At the r²SCAN level, TiGe3 [P2_1/m] shows a ΔHf of -0.27 eV per atom.